We ran r2SCAN+rVV10 on BaMnS2 (P4/nmm) and found that its electron effective mass m* is 1.20 mₑ. We ran r²SCAN on BaPt2Sb2 (P2_1/m) and found that its mean atomic volume is 24 A^3/atom. When Pt3BBi (C2/m) is calculated with r²SCAN, the L* is 81, the CIE a* is -1, the CIELAB b* is 4 and the metric chroma C*ab is 4. We ran r²SCAN on TmCuSn (P63/mmc) (remark: 4f levels left out) and found that its calculated E_gap is 0.0 eV. When Ba4NpTa3O12 (Im-3m) is calculated with r²SCAN, the Np-projected spin moment magnitude from a calculation with spin-orbit coupling is 2.46 μ_B. When TiNb3O2Cl7 (C2/c) is calculated with r2SCAN+U, the ΔE_hull is 0.0 meV per atom and the volumetric mass density is 3.36 g/cm^3. When Na3La2NpSe6 (C2/m) is calculated with r2SCAN+rVV10 shifted to the HSE06 gap, the index of refraction at 589 nm for light polarized perpendicular to the ab-plane is 2.35, the refractive index at 589 nm for light polarized along a is 2.72 and the real part of the refractive index for E ∥ b at 589 nm is 2.72. When Cs2NaPuBr6 (Fm-3m) is calculated with r2SCAN+rVV10, the density of states effective mass for electrons is 15 mₑ, the 300 K effective density of conduction-band states NC is 1.5e+21 cm⁻³, the CB1–CB2 separation within the CBM spin channel is 0.00 eV, the hole density-of-states effective mass is 22 mₑ, the valence-band effective DOS at 300 K is 2.6e+21 cm⁻³ and the splitting between the top valence band and the next same-spin band is 0.24 eV.